{"compound": "ordered BaZr0.5Ti0.5O3", "space_group": "P4/mmm, no. 123", "method": "WC", "calculated lowest direct band-gap energy E_dir [eV]": 2.377}
{"compound": "SnSi5C6", "space_group": "C2, no. 5", "system": "under an applied pressure of 15 GPa", "method": "DFT (LDA)", "calculated lowest direct band-gap energy E_dir [eV]": 1.488}